Calculated properties

Q: What does r2SCAN+rVV10 give for K3AcNp2Se6 [C2/m]?
A: The average volume of potassium atoms by Bader partitioning is 21.8 Å³, the average volume of actinium atoms by Bader partitioning is 25.6 Å³, the average volume of neptunium atoms by Bader partitioning is 22.8 Å³ and the average volume of selenium atoms by Bader partitioning is 40.4 Å³.

Q: What does r2SCAN+rVV10 give for Ag$_{3}$TeS$_{3}$Cl [R3m]?
A: The density-of-states mass of conduction electrons is 0.35 m₀, the N$_{C}$ (300 K) is 5.2e+18 cm⁻³, the CB1–CB2 separation is 0.15 eV, the hole effective mass is 1.1 m₀, the valence-band density-of-states effective mass is 1.0 m₀ and the effective valence band density of states (300 K) is 2.5e+19 cm⁻³.

Q: What does r2SCAN+rVV10 give for MnK$_{2}$Te$_{2}$ [Ibam]?
A: The absolute local spin moment on Mn including SOC is 4.28 μB.

Task: estimate the r²SCAN result for Zn$_{10}$Mg$_{2}$Y [Fmmm].
Answer: average volume of yttrium atoms by Bader partitioning 17.0 Å³, average volume of magnesium atoms by Bader partitioning 6.0 Å³ and average volume of zinc atoms by Bader partitioning 18.3 Å³

Q: What does r²SCAN give for Th$_{3}$Cu$_{2}$S$_{7}$ [P6$_{3}$]?
A: The centroid of the occupied S 3p PDOS (E$_{VBM}$ = 0) is -3.12 eV.

Q: What does r2SCAN+rVV10 give for C4H5N3O5 [Cmc21]?
A: The formation enthalpy is -0.62 eV per atom.

Task: estimate the r²SCAN result for Rh$_{4}$ZrHf$_{2}$Si$_{4}$ [Immm].
Answer: unscreened plasma energy of the conduction electrons 3.46 eV, smallest principal Drude plasma energy ħω_p 2.51 eV, energy of the lowest-lying plasmon 19.76 eV, solar absorptance α$_{s}$ (opaque) 47 %, T$_{vis}$ of a 10 nm film 23 % and spectral width of the indefinite-permittivity range 0.00 eV

Task: estimate the r²SCAN result for Ti2VCo [P4/mmm].
Answer: principal EFG component V$_{zz}$ at the Ti site 0.85 ×10²¹ V/m², electric field gradient asymmetry η at the titanium nucleus 0.81, absolute value of the nuclear quadrupole coupling constant of titanium 5.10 MHz, highest-frequency Ti NQR line 1.02 MHz, principal EFG component V$_{zz}$ at the V site 3.56 ×10²¹ V/m² and electric field gradient asymmetry η at the vanadium nucleus 0.00

Task: estimate the r²SCAN result for InRu$_{4}$Ti$_{5}$ [P4/mmm].
Answer: formation enthalpy -0.68 eV per atom

Q: What does r²SCAN give for Al$_{2}$In$_{3}$Sr$_{3}$ [Cmcm] (remark: metallic, and in good metals electrons carry most of the heat)?
A: The B/G is 1.40, the longitudinal sound velocity is 4.07 km/s, the sound velocity v$_{T}$ (shear mode) is 2.46 km/s, the mean sound speed is 2.72 km/s, the Debye temperature θ$_{D}$ is 262 K and the amorphous limit of the lattice thermal conductivity is 0.52 W/(m·K).

Task: estimate the r2SCAN+U shifted to the HSE06 gap result for Sr$_{2}$MnB$_{2}$O$_{6}$ [C2/m].
Answer: n$_{∞}$ 1.76, optical dielectric constant 3.10, 589 nm refractive index 1.78, optical anisotropy Δn in the long-wavelength limit 0.062, birefringence at a wavelength of 589 nm 0.065 and Abbe number 55

Task: estimate the r²SCAN result for Al$_{2}$Cu$_{4}$TiSc [P4/mmm].
Answer: average volume of scandium atoms by Bader partitioning 10.3 Å³, average volume of titanium atoms by Bader partitioning 10.2 Å³, average volume of copper atoms by Bader partitioning 17.6 Å³ and average volume of aluminum atoms by Bader partitioning 10.4 Å³